Crystal & System & Functional & Remark & IS energy vs. isolated neutral passivated site + NH3(g) [eV] & FS energy vs. lone neutral passivated center and NH3(g) [eV] \\
\hline
unsaturated bond on a Ge atom bonded to three other Ge atoms, close to the interface of GeO2 on Ge(001) & 0.9 Å into the Ge from interface 1, total charge 0, reaction: Ge-H + NH3 → Ge-NH2 + H2 & HISS & one path at one site in one model; an end point may not be fully relaxed; not checked against measurements & 0.64 & 0.85 \\